Simulation summary

Ba1 Ca1 Pb1 (Pnma, no. 62)
functional: r²SCAN
V/N: 38.9 Å^3/atom